With r2SCAN, we obtain for zinc diffusing interstitially in A-La2O3 (path: the lowest for long-range travel within one plane, charge 0) (remark: not checked against measurements) a lowest principal value of the saddle's elastic dipole less the ground state's orientation average (positive if it expands the crystal) of 2.1 eV, a middle principal value of the saddle's elastic dipole less the ground state's orientation average (positive if it expands the crystal) of 11.4 eV and a highest principal value of the saddle's elastic dipole less the ground state's orientation average (positive if it expands the crystal) of 22.5 eV.
With PBEsol ΔSCF on HSE06 geometries, we obtain for a Si atom (bonded to 1 O at 1.66 Å, 2 Ge at 2.41 to 2.43 Å and 1 Si at 2.44 Å; 0.7 Å into the Si0.25Ge0.75 from the interface) in a stack of relaxed Si0.25Ge0.75(001) capped with SiO2 (remark: atoms' shifts narrowly missed their lab check; one small model of the interface; the alloy is an ordered stand-in; the frozen core made Si's shifts 12% too large in test molecules) a core-level Si 2p binding-energy shift (relative to the mean line inside the Si0.25Ge0.75) of 0.78 eV, an initial-state part of the Si 2p shift (relative to the mean line inside the Si0.25Ge0.75) of 0.50 eV and a final-state (screening) part of the Si 2p shift (relative to the mean line inside the Si0.25Ge0.75) of 0.28 eV.
With r2SCAN, we obtain for amorphous indium gallium oxide (In:Ga = 1:2 in atomic ratio) with interstitial oxygen (charge -2, as an oxide ion, with O bonded to Ga at 1.80 Å, Ga at 1.85 Å, In at 2.25 Å) (remark: a learned potential made the glass) a highest harmonic wavenumber of the defect's atoms, with the host held of 711 cm-1 and a Bader charge of that O of -1.30 e.
Calculations on the point defect Mg_i in YAG (Y3Al5O12) with HSE06 yield a distance from the Mg atom to its nearest neighbour, O (charge +2) of 1.84 Å and a distance from the Mg atom to its nearest neighbour, O (charge +1) of 1.84 Å.
Calculations on the reaction OH* + Hthd → thd* + H2O (Hthd = 2,2,6,6-tetramethyl-3,5-heptanedione (enol)) on amorphous Al2O3 with 7.2 OH per nm² (2.22 nm² cell, gas at 10 Pa) with transition-state theory on r²SCAN+rVV10 (remark: this method missed its lab check on sticking probabilities; one patch of a glass that a learned potential made; the slab has a lower form) yield a Arrhenius activation energy of the reaction from the adsorbed state (250 °C) of 0.52 eV, a log10 of the prefactor of the reaction from the adsorbed state in s⁻¹ (250 °C) of 12.1, a log10 of the rate constant of the reaction from the adsorbed state in s⁻¹ (250 °C) of 7.0, a log10 of the reverse rate constant in s⁻¹ (250 °C) of 9.1 and a log10 of the reaction probability per collision (250 °C) of 0.0.
With DD-RSH-CAM, we obtain for the point defect B_O in cubic Dy2O3 in Ia-3, cubic a distance from the B atom to its nearest neighbour, O (charge +2) of 1.39 Å, a displacement of the B atom from the lattice site (charge +2) of 2.33 Å, a distance from the B atom to its nearest neighbour, O (charge +1) of 1.40 Å, a displacement of the B atom from the lattice site (charge +1) of 2.38 Å, a distance from the B atom to its nearest neighbour, O (charge 0) of 1.48 Å and a displacement of the B atom from the lattice site (charge 0) of 1.67 Å.
Calculations on hexagonal Zr5ZnSn3 in P6_3/mcm, hexagonal (r2SCAN lattice parameters and atomic positions) with LAK + Boltzmann transport with a constant mean free path (remark: the same calculation in r2SCAN missed its lab check; so anisotropic that a polycrystal's value can lie far from the mean) yield an apparent carrier density from the size of the mean Hall coefficient at 295 K of 3.66 ×10²² cm⁻³ and a Hall mobility at 295 K per nm of mean free path of 0.790 cm²/(V s).
Calculations on the Si_N–Ti_Si complex in beta-Si3N4 (charge +3, Cs symmetry, local vibrational mode: the 4th highest of 4, mostly of atoms other than the defect's Si, in a phonon gap) with r2SCAN (remark: its lab check passed, but had no case like this; may lie within the host's longitudinal optical band) yield a harmonic wavenumber of 764 cm-1.
Calculations on t-phase (P42/nmc) ZrO2 with Al and Ge dopants on 6.25% and 3.12% of the cation sites and compensating vacancies on 1.56% of the O sublattice (zero stress, one Zr29Al2GeO63 special quasirandom structure (SQS)) with r2SCAN (remark: the same calculation in r2SCAN+rVV10 missed its lab check; the tetragonal cell is distorted, and is tetragonal only on average) yield a mean static permittivity (at fixed strain) of 34.4, a lowest principal static permittivity (at fixed strain) of 20.7, a middle principal static permittivity (at fixed strain) of 37.5 and a highest principal static permittivity (at fixed strain) of 45.1.
With ωB97M-V/SMD//B3LYP-D4, we obtain for the third transition state in the aqueous oxidation of the Ge-Si bond of GeHF2-SiH3 (a cluster model of SiGe) by H2O2 (3 further explicit waters, etchant at 1 mol/L, multistep oxidation; at this point: Ge-O forms, O-O breaks and H transfer) a Ge-Si Wiberg bond order (bond to the leaving group) of 0.16, an intrinsic atomic orbital charge on the central Ge of 0.76 e, an intrinsic atomic orbital charge on the leaving Si of 0.94 e and a Ge-O Wiberg bond order (forming bond) of 0.23.
Calculations on the reaction Si3H8* + Cl* → SiH3SiH2SiH2* + HCl* on Mo/Si-terminated tetragonal MoSi2(110) with optB88-vdW//rev-vdW-DF2 (remark: the same calculation in rev-vdW-DF2 missed its lab check; an adsorbate has partly split) yield an activation barrier from the separately adsorbed reactants of 1.15 eV.
With transition-state theory on optB88-vdW//r²SCAN+rVV10, we obtain for the reaction [C4H9O3P]H* + MoCl5 → [C4H9O3P]MoCl4* + HCl at a full inhibitor layer of butylphosphonic acid (bound by BuPO3H2 + OH* → PC4H10O3* + H2O; 3.4 per nm²), less one molecule per cell, on a-TiO2 (4.1 OH/nm²) (surface cell area 1.46 nm², p = 10 Pa) (remark: not checked against measurements; from a constrained structure, not a true saddle; one patch of a glass that a learned potential made; the products lie above the transition state; the reference layer relaxed to a lower form; with estimated vibrations) a log10 of the net rate per site in s⁻¹, ignoring competing reactions (250 °C) of 4.1, a log10 of the net rate per site in s⁻¹, ignoring competing reactions (400 °C) of 3.4 and a log10 of the net rate per site in s⁻¹, ignoring competing reactions (550 °C) of 2.5.
With RPBE//rev-vdW-DF2, we obtain for the reaction ZnF* + H* → Zn* + HF* on W(110) (remark: the saddle is only one stage's, and another may be higher; DFT didn't follow the whole path) an activation barrier from the separately adsorbed reactants of 1.37 eV.
With B2GP-PLYP-D3(BJ)//ωB97X-D3(BJ), we obtain for the reaction Rh(OAc)2(g) + e⁻ → Rh(OAc)⁺(g) + OAc(g) + 2e⁻ (remark: not checked against measurements) a thermochemical threshold energy at 0 K of 11.89 eV.
Calculations on hcp Ru asymmetric 70° GB (10 -6 -4 1)/(8 -6 -2 -9) with interstitial O (site ranked 71 of 137 by stability with a machine-learned interatomic potential (1 = most stable), 0.99 solute atoms/nm²) with PBEsol + Landauer transport (remark: the same calculation in r2SCAN missed its lab check on pure metals' clean boundaries) yield a specific resistance added to the clean boundary's of 0.129 fΩ m², a specific resistance of 0.892 fΩ m², a mean electron reflection probability (incident from the (10 -6 -4 1) grain) of 55.7 %, a mean electron reflection probability (incident from the (8 -6 -2 -9) grain) of 61.0 % and a Landauer conductance per area of 0.6542 ×10¹⁵ S/m².
With LAK on r²SCAN geometries, we obtain for an O atom (bonded to 2 In, 1 Ga and 1 Zn; 3.76 Å from the defect) at interstitial H (charge +1; as a hydroxyl; nearest metals Zn at 2.3 Å, In at 2.3 Å, Zn at 2.4 Å, Ga at 2.7 Å and Zn at 3.0 Å) in a-In–Ga–Zn–O with cation ratio In:Ga:Zn = 2:1:3 (remark: such values missed their lab check; a learned potential made the glass) a quadrupole coupling C_Q of ¹⁷O of 2.94 MHz.
Calculations on the B_Be–Li_Be complex in bromellite (BeO) (charge 0, Cs symmetry, atom: the defect's B, with 4 O as neighbours) with PBEsol at r²SCAN's lattice yield a single-atom (Einstein) wavenumber (stiffest axis, with all other atoms held) of 900 cm-1.
With DD-PBE0 on HSE06 geometries, we obtain for the point defect Si_Hf in monoclinic HfZrO4 in Pc, monoclinic (polar orthorhombic phase, Hf and Zr in alternate (001) planes, charge -1, spin 1/2, about C1 symmetry, nucleus: O with 2 Zr at 2.08 to 2.13 Å and 1 Hf at 2.15 Å, 2.64 Å from the atom with the most spin) an isotropic ¹⁷O hyperfine coupling a of -44.2 MHz, an axial ¹⁷O hyperfine coupling b (A∥ = a + 2b) of -4.24 MHz, a quadrupole coupling eQVzz/h of ¹⁷O of -1.07 MHz and a net spin on the atom (in its Voronoi cell) of 0.047 electrons.
With PBEsol, we obtain for a supported W_5 cluster on bare TaC(100) (no reaction with the surface) (remark: the same calculation in r2SCAN+rVV10 missed its lab check) an energy of the heaped or upright form less the flat-lying form of -0.52 eV.
Calculations on the etch step (*Si)SiI3 + HF(g) + H2O(g) → *SiH + H2O(g) + SiI3F(g) (HF breaking the last Si-Si back bond, with H2O as the proton's relay) on (111)-oriented silicon in which every top surface atom carries one H atom (1.15 nm² surface cell) with HSE06-D3(BJ)//r²SCAN+rVV10 (remark: not checked against measurements) yield a co-adsorption energy of both molecules before reaction (negative if bound) of -0.78 eV, a reaction energy (from the separated reactants to the separated products) of -0.29 eV, a reaction energy (from the separated reactants to the adsorbed products, before desorption) of -1.02 eV and a desorption energy of both gaseous products of 0.73 eV.
Calculations on the rupture of the Ge–H bond in GeH(GeH3)F-H (a cluster representing germanium) on reaction with HF2⁻ in aqueous medium (3 additional explicit waters, etchant concentration 1 mol/L, associative mechanism, alternative to the lowest-energy path located) with LC-ωPBE-D3(BJ)/SMD//B3LYP-D4 (remark: this method missed its lab check; rough, as a constrained structure stands in for a saddle; ωB97M-V's barriers for Ge and SiGe are far above those from measured etch rates) yield a Gibbs energy barrier at 25 °C (largest rise from the reactants or any minimum reached first) of 133.2 kJ/mol.
With r²SCAN+rVV10, we obtain for the etch step *Ga + *OH + HF(g) → *Ga-F + H2O(g) (HF turning OH into H2O) on hydroxylated β-Ga2O3(010), with 5.8 terminal OH and 5.8 bridging OH per nm² (1.37 nm² cell) (remark: not checked against measurements; a better way to the gas may need less) a desorption energy of the gaseous product of 1.21 eV.
With RPBE//PBE0-D3(BJ), we obtain for the gas-phase reaction AlClF2 → AlClF + F (remark: not checked against measurements) a reaction enthalpy at 298 K of 605.5 kJ/mol.
Calculations on an In atom (bonded to 6 O at 2.10 to 2.45 Å) in a-In–Ga–Zn–O with cation ratio In:Ga:Zn = 2:3:1 (melt-quench model no. 2, without defects) with r2SCAN (remark: such values missed their lab check, which had only other elements; a learned potential made the glass) yield a quadrupole coupling C_Q of ¹¹⁵In of -216 MHz and a field-gradient asymmetry η of 0.69.